compound  symmetry  case  functional  result
Y6AsN2S2  C2/m  (110) surface, 15.9 Å film  GGA-PBEsol  density of states within about 0.2 eV of the Fermi level 0.476 states/eV per atom
Al₂Pt₅Mg  #139  -  GGA-PBEsol  density of states within about 0.2 eV of the Fermi level 0.323 states/eV per atom; shear modulus (Hill average) 79.71 GPa; Young's modulus (Hill average) 211.2 GPa; elastic constant C11 284.6 GPa; elastic constant C12 148.8 GPa; elastic constant C13 168.7 GPa
AgSr₅O₆  #12  (010) slab, 15.8 Å film  r²SCAN  density of states within about 0.2 eV of the Fermi level 0.261 states/eV per atom
AlZn₂Ti₅  #139  (100) slab, 4.0 Å film  r2SCAN+D3(BJ)  density of states within about 0.2 eV of the Fermi level 1.107 states/eV per atom
Al₂NiRu₂  #107  (110) slab, 8.3 Å film  MVS  density of states within about 0.2 eV of the Fermi level 0.963 states/eV per atom
SrMgAg  -  (100) film, about 8 Å thick (on the ordered crystal's own axes), with Au for the outermost Ag  MGGAC  density of states within about 0.2 eV of the Fermi level 0.519 states/eV per atom
MoV₅  #65  (100) slab, 4.2 Å film  GGA-PBEsol  density of states within about 0.2 eV of the Fermi level 1.567 states/eV per atom
AgCrTe2  R-3m  -  WC  density of states within about 0.2 eV of the Fermi level 0.157 states/eV per atom; mean Fermi velocity 3.287 10⁵ m/s; spin polarisation near the Fermi level 78.18 %; largest spin moment on one atom 3.113 μB
Ca3Pd4Bi2  C2/m  -  GGA-PBEsol  density of states within about 0.2 eV of the Fermi level 0.353 states/eV per atom; shear modulus (Hill average) 22.98 GPa; Young's modulus (Hill average) 61.32 GPa; Poisson's ratio (Hill average) 0.334; longitudinal speed of sound in a polycrystal 3.457 km/s; transverse speed of sound in a polycrystal 1.725 km/s
RhNb₂  #140  (101) slab, 6.0 Å film  vdW-DF-C09  density of states within about 0.2 eV of the Fermi level 1.065 states/eV per atom
GaPtNb₆  #139  (100) slab, 4.8 Å film  HSE12s  density of states within about 0.2 eV of the Fermi level 0.794 states/eV per atom
CuBaSi  #198  (001) slab, 13.1 Å film  r2SCAN+SOC  density of states within about 0.2 eV of the Fermi level 0.581 states/eV per atom
Al₂Cu₂Co₃  #160  -  GGA-PBEsol  density of states within about 0.2 eV of the Fermi level 0.826 states/eV per atom; spin polarisation near the Fermi level -48.89 %; largest spin moment on one atom 1.690 μB
FeCo2  C2/m  (110) surface, 13.6 Å film  r²SCAN  density of states within about 0.2 eV of the Fermi level 0.652 states/eV per atom; spin polarisation near the Fermi level -59.20 %; largest spin moment on one atom 3.165 μB
La6Ag5Al  Cmmm  (100) surface, 7.9 Å film  GGA-PBEsol  density of states within about 0.2 eV of the Fermi level 1.206 states/eV per atom
Al₅CuIr₄  #123  (110) slab, 6.3 Å film  r2SCAN+SOC  density of states within about 0.2 eV of the Fermi level 0.483 states/eV per atom
Sr2Cu  I4/mmm  (110) surface, 8.0 Å film  rev-vdW-DF2  density of states within about 0.2 eV of the Fermi level 1.056 states/eV per atom
Zr2ZnIn  Pmmm  (110) surface, 5.0 Å film  WC  density of states within about 0.2 eV of the Fermi level 1.312 states/eV per atom
TiMo2SiC4  P3m1  -  EV93  density of states within about 0.2 eV of the Fermi level 0.247 states/eV per atom
PbFrSb  #12  -  HISS  density of states within about 0.2 eV of the Fermi level 0.092 states/eV per atom
RhNb  -  (101)-cut slab, about 11 Å thick, with Ta for the outermost Nb  r²SCAN  density of states within about 0.2 eV of the Fermi level 0.605 states/eV per atom
Ni₂CoTa  -  (100)-cut slab, about 7 Å thick, with Ru for the outermost Co  HSE  density of states within about 0.2 eV of the Fermi level 0.473 states/eV per atom
IrFeCaP₂  #119  (100) slab, 5.8 Å film  r²SCAN  density of states within about 0.2 eV of the Fermi level 0.575 states/eV per atom
CuAu₃Hf₂  #99  (110) slab, 7.4 Å film  HISS  density of states within about 0.2 eV of the Fermi level 0.360 states/eV per atom